crystal; symmetry; system; theory; harmonic frequency [cm^-1]; harmonic wavenumber for a supercell of 64 lattice sites with single-k-point sampling [cm^-1]; harmonic local-mode frequency with boron-10 substituted for the defect's boron-11 atom [cm^-1]
diamond cubic Si; Fd-3m; B on Si's site next to interstitial Li, charge 0, C3v symmetry, local vibrational mode: the 2nd highest of 2, 2-fold degenerate; r²SCAN; 564; 564; 584